DFT results

formula; system; method; remark; energy change on replacing one iridium atom with antimony drawn from gaseous SbH3 less 3/2 H2, the removed atom going to solid iridium [eV]
Sb in place of one Ir atom 0.6 Å below the Si-terminated IrSi(011) surface; axes b < a < c, Sb relaxes off the site; rev-vdW-DF2; "this method missed its lab check on pure metals; metastable, as the impurity lies lower away from the site"; -1.17